Computed values

Compound & Theory & Remark & Result \\
\hline
the reaction CH2CHCHCH2O* + O* → CH2CHCHCHO* + OH* on Ru(0001) & harmonic transition-state theory on r2SCAN+rVV10//rev-vdW-DF2 & the same calculation in rev-vdW-DF2 missed its lab check on barriers & log₁₀(k1/s⁻¹), forward step, per site with θ = 1 for each adsorbed reactant, T = 200 °C -3.6; log₁₀(k1/s⁻¹), forward step, per site with θ = 1 for each adsorbed reactant, T = 300 °C -0.7; log₁₀(k1/s⁻¹), forward step, per site with θ = 1 for each adsorbed reactant, T = 400 °C 1.4; lg(k_rev/s⁻¹) at 300 °C, site-normalised, unit coverages 0.1 \\
the reaction AlH2Cl* → AlH2* + Cl* on Mo(110) & harmonic transition-state theory on r2SCAN+rVV10//rev-vdW-DF2 & the same calculation in rev-vdW-DF2 missed its lab check on barriers; no saddle, as the path falls straight to the products & log₁₀ of the forward rate constant kf (s⁻¹) at 200 °C 11.9; log₁₀ of the forward rate constant kf (s⁻¹) at 300 °C 12.0; log₁₀ of the forward rate constant kf (s⁻¹) at 400 °C 12.0; lg(k_rev/s⁻¹) at 300 °C, site-normalised, unit coverages 10.1; log10 of the probability of reaction per surface impingement from the gas at 300 °C 0.0 \\
the reaction cyclo[CCH(O)CH2CH2CCHCH2CH2]* → cyclo[CCH(O)CH2CH2CCHCH2CH]* + H* on Rh(211) & harmonic transition-state theory on r2SCAN+rVV10//rev-vdW-DF2 & the same calculation in rev-vdW-DF2 missed its lab check on barriers; the slab's lower magnetic state isn't used & log₁₀ of the forward rate constant kf (s⁻¹) at 200 °C 11.6; log₁₀ of the forward rate constant kf (s⁻¹) at 300 °C 11.9; log₁₀ of the forward rate constant kf (s⁻¹) at 400 °C 12.1; lg(k_rev/s⁻¹) at 300 °C, site-normalised, unit coverages 5.7 \\
elementary step CHOH* + * → HCO* + H* on Ir(111) & harmonic transition-state theory on RPBE//rev-vdW-DF2 & - & log₁₀ of the forward rate constant kf (s⁻¹) at 200 °C 9.6; log₁₀ of the forward rate constant kf (s⁻¹) at 300 °C 10.1; log₁₀ of the forward rate constant kf (s⁻¹) at 400 °C 10.5; lg(k_rev/s⁻¹) at 300 °C, site-normalised, unit coverages 8.4 \\